PBEsol on r²SCAN+rVV10 geometries run on unsupported (-101) nanosheet comprising 8 cationic layers of m-Hf0.5Zr0.5O2 (P21/c), hafnium and zirconium occupying alternate planes, 5 H2O added to each face of the 35 Å² cell (remark: not checked against measurements) finished: E_form from bulk monoclinic P21/c and free molecular H2O at 0 K = -261.3 meV per cation